Simulation summary

Formula, Case, Theory, Remark, IR intensity per cell from the dynamic dipole normal to the surface [km/mol]
(101) surface of α-cristobalite SiO2 with 4.9 Q³ silanols/nm², "band of the Hf-O stretch of OH bonded to Hf (mixed with the motion of the slab's own bonds; Hf-O stretch of O bonded to Hf and Si; 2 modes per cell) at the reacting site after the step O-HfI3* + H2O → O-HfI2(OH)* + HI (earlier: HfI4 binds at O-H and loses I as HI), 1.6 nm² per periodic cell", rev-vdW-DF2, "not checked against measurements; the product may have lower forms; less sure, as it couples to atoms that were held", 7.2
H/Si(110) (H-capped everywhere but the reacting site), "band of the symmetric C-H stretch of CH3 bonded to Si (one mode per cell) at the reacting site after the step SiH3CH3(g) → SiH3* + CH3* (at two bonded surface atoms (bare Si and bare Si)), 1.3 nm² per periodic cell", r²SCAN+rVV10, not checked against measurements; the product may have lower forms, 2.2